First-principles data

When the Li$_{2}$ZrTeO$_{6}$(01$\bar{1}$2) surface [R3] is calculated with r²SCAN (remark: may be polar), the surface energy γ is 1.4 J/m2.
We ran r²SCAN on the Zr$_{4}$Zn$_{3}$(11$\bar{2}$1) surface [P6/mmm] and found that its surface energy γ is 1.7 J/m2.
When the (111) surface of Ag2Au2In [C2/c] is calculated with r²SCAN, the surface energy γ is 0.9 J/m2.
When the ordered ZnTe$_{0.2}$Se$_{0.8}$(118) surface [I$\bar{4}$m2] is calculated with r²SCAN, the surface energy γ is 0.5 J/m2.
We ran r²SCAN on the Li$_{7}$Mo$_{12}$S$_{16}$(001) surface [P1] and found that its surface energy γ is 0.4 J/m2.
We ran r²SCAN on the (010) surface of Mg7CdTa16O48 [Fmmm] and found that its surface energy γ is 1.2 J/m2.
We ran r2SCAN+rVV10 on the (110) surface of Cd2Sn2SbAs3 [C2] and found that its surface energy γ is 0.7 J/m2.
When the orthorhombic indium monosulfide(100) surface is calculated with r2SCAN+rVV10, the surface energy γ is 0.7 J/m2.
When the ZrTi$_{2}$Sn(001) surface [Cmcm] is calculated with r²SCAN, the surface energy γ is 1.7 J/m2.
We ran r²SCAN on the Sc$_{2}$BiSe(20$\bar{2}$1) surface [P$\bar{6}$m2] and found that its surface energy γ is 0.8 J/m2.
We ran r²SCAN on the MgHf$_{2}$Pt$_{2}$(111) surface [P4/mbm] and found that its surface energy γ is 1.7 J/m2.
We ran r2SCAN+rVV10 on the ScSb$_{15}$Br$_{48}$(010) surface [Cm] and found that its surface energy γ is 0.2 J/m2.